| Formula | Symmetry | Functional | Remark | Formation energy [eV per atom] |
|---|---|---|---|---|
| HfCrCN | P2_1/c, no. 14 | r²SCAN+rVV10 | doubtful: it includes the strain energy of another functional's geometry | -0.96 |